DFT results

Q: What does DFT-PBE give for the (110) surface of FeCoMn2 (space group F-43m) (4.0 Å film) (remark: doubtful)?
A: The density of states within about 0.2 eV of the Fermi energy is 0.746 states/eV per atom and the spin polarization near the Fermi level is -11.12 %.